Calculated properties

Hg on the Cu site (Hg_Cu) (site 1 of 2) in famatinite Cu3SbS4 (1 out of 12) was studied in r2SCAN, where its N(E) within ~0.4 eV of E_F equals 0.272 states/eV per atom.
Pt on the Au site (Pt_Au) in tetragonal CaAu4Cd2 in I4/mmm, #139 (1 out of 16) was studied in PBEsol, where its N(E) within ~0.4 eV of E_F equals 0.303 states/eV per atom.
Ga on the Sn site (Ga_Sn) in trigonal TaSn2S4Se2 in P-3m1, #164 (1 out of 8) was studied in r2SCAN+D3(BJ), where its N(E) within ~0.4 eV of E_F equals 0.313 states/eV per atom.
Within r2SCAN+rVV10, a neutral vanadium antisite on the Zr site in cubic HfZrV4 in F-43m, #216 (24-atom simulation cell) is found to have a N(E) within ~0.4 eV of E_F of 1.894 states/eV per atom.
Hg on the Al site (Hg_Al) in purple plague (AuAl2) (1 out of 16) was studied in PBEsol, where its N(E) within ~0.4 eV of E_F equals 0.299 states/eV per atom.
A neutral vacant Si site (Va_Si) in tetragonal Ni9SiSb2 in P4/mmm, #123 (48-atom simulation cell) was studied in PBEsol, where its N(E) within ~0.4 eV of E_F equals 0.731 states/eV per atom.
Within HSE06, P on the N site (P_N) (site 3 of 4) in trigonal NbW4CN4 in P3m1, #156 (doped with 25% phosphorus) is found to have a N(E) within ~0.4 eV of E_F of 0.374 states/eV per atom.
Si on the Al site (Si_Al) (8-fold site) in tetragonal MoRu5Al4 in P4/mmm, #123 (1 out of 16) was studied in r2SCAN, where its N(E) within ~0.4 eV of E_F equals 0.629 states/eV per atom.
Within PBEsol, Sn on the Ti site (Sn_Ti) (site 1 of 2) in tetragonal HfTi2NbN4 in P4mm, #99 (1 out of 8) is found to have a N(E) within ~0.4 eV of E_F of 0.399 states/eV per atom.
Within r2SCAN+D3(BJ), I substituting for Se in MgCu2SnSe4 in P-42m (1 in 16) (remark: doubtful: the average over energy may be far from the value at the Fermi level itself, and can even change the other way) is found to have a N(E) within ~0.4 eV of E_F of 0.117 states/eV per atom.
Within HSEsol, monoclinic TiNb10 in C2/m, #12 is found to have a N(E) within ~0.4 eV of E_F of 1.207 states/eV per atom.
Au on the Pt site (Au_Pt) in rhombohedral Pt2Ni3 in R-3m, #166 (doped with 7.14% gold) was studied in PBEsol, where its N(E) within ~0.4 eV of E_F equals 1.441 states/eV per atom, its spin polarisation in the vicinity of the Fermi level equals -56.72 %, its total spin magnetic moment of the cell equals 18.11 Bohr magnetons and its highest spin magnetic moment among all atomic sites equals 0.778 Bohr magnetons.
Ni substituting for Co (site 4 of 5) in Co5Pt7 in Cm (1 in 15) was studied in r2SCAN, where its N(E) within ~0.4 eV of E_F equals 0.822 states/eV per atom, its spin polarisation in the vicinity of the Fermi level equals -47.78 %, its total spin magnetic moment of the cell equals 36.66 Bohr magnetons and its highest spin magnetic moment among all atomic sites equals 2.220 Bohr magnetons.
Within r2SCAN+rVV10, a neutral Au vacancy (site 1 of 2) in Ca8PdAu5 in I-4 (28-atom cell) is found to have a N(E) within ~0.4 eV of E_F of 0.535 states/eV per atom.
Co3RhPt2Al8 in Cm was studied in r2SCAN+rVV10, where its N(E) within ~0.4 eV of E_F equals 0.366 states/eV per atom and its alloy formation enthalpy from the R-3m parent compounds Co2PtAl4 and Rh2PtAl4 equals 4.352 meV per atom.
As substituting for Si (next to 3 Ge, 3 Mo, 2 Si and 2 Ta) in TaMo3Ge4Si4 in Pm (1 in 8) was studied in HISS, where its N(E) within ~0.4 eV of E_F equals 0.117 states/eV per atom.